{"compound": "Ta3WN4", "space_group": "P-6m2", "method": "DFT-PBEsol", "θD^el [K]": 578.1}
{"compound": "cubic ZrAuGa", "space_group": "F-43m", "system": "-0.75% [001] uniaxial strain", "method": "DFT-r2SCAN", "energy relative to the unstrained structure [meV per atom]": 0.391, "uniaxial stress (tension positive) [GPa]": -0.789}
{"compound": "monoclinic NbN (niobium(III) nitride)", "space_group": "Cm", "method": "AM05", "electronic DOS in a window of about ±0.2 eV centered on the Fermi energy [states/eV per atom]": 0.389, "average electron speed at the Fermi level [10⁵ m/s]": 2.536}
{"compound": "tetragonal Ti3Mo2Pt", "space_group": "P4/mmm", "system": "6 GPa", "method": "HISS", "average volume per atom [Å^3/atom]": 15.0}
{"compound": "triclinic Cu2TlAlSeS3", "space_group": "P1", "method": "GW (G0W0@r2SCAN)", "calculated energy gap [eV]": 0.46}
{"compound": "orthorhombic Y2Ir2In", "space_group": "Immm", "system": "(100) plane strained biaxially by -1.5%", "method": "DFT-r2SCAN", "largest Ir–ligand distance in the first coordination shell [angstrom]": 3.252, "strain perpendicular to the (100) plane [%]": 1.535}
{"compound": "orthorhombic CaSnO3 (calcium metastannate)", "space_group": "Cmcm", "system": "-2% [100] uniaxial strain", "method": "DFT-r2SCAN", "calculated smallest direct gap [eV]": 3.534}
{"compound": "rhombohedral In4BAs5", "space_group": "R3m", "system": "in the unit cell of Ga4BAs5", "method": "r2SCAN+rVV10", "electronic DOS in a window of about ±0.2 eV centered on the Fermi energy [states/eV per atom]": 0.041}